We ran DFT-r2SCAN on the Rb-Li-Bi compound RbLi2Bi (space group No. 166) and found that its enthalpy of formation is -0.62 eV atom⁻¹.